Computed values

Cs₃RbK₂Sb₂ (P3m1, No. 156) by PET-MAD-S 1.6 (machine-learned potential) → elastic modulus C44 6.12 GPa, isotropic Poisson ratio (VRH) 0.222, polycrystalline longitudinal elastic wave velocity v_l 2.370 km/s, transverse elastic wave velocity in the polycrystal 1.417 km/s, θ_D from the mean sound velocity 126.4 K
AlAg₂Cu₅ (C2/m, No. 12) by DFT-PBEsol → mean density of states in a window of roughly ±0.2 eV centred on E_F 0.307 states/eV per atom
AgLuS2 (R-3m) by PET-OMat-S (machine-learned potential) → volume per atom 20.9 A^3/atom
SrMoFeP2 (I-4m2), spins up-up-down by DFT-r2SCAN → magnetic moment per atom 0.17 μ_B/atom